DFT results

Task: estimate the DFT-r2SCAN result for AgSn (I4/m).
Answer: mean density of states in a window of roughly ±0.2 eV centred on EF 0.363 states/eV per atom